Simulation summary

compound  symmetry  case  method  remark  mean density of states in a window of roughly ±0.2 eV centred on E<sub>F</sub> [states/eV per atom]  spin polarization near the Fermi level [%]  largest local spin magnetic moment μ<sub>spin</sub> [Bohr magnetons]
O<sub>6</sub>RuSr<sub>2</sub>Ti  P4/mmm, #123  external pressure of 2 GPa  SCAN  doubtful  0.330  16.42  0.317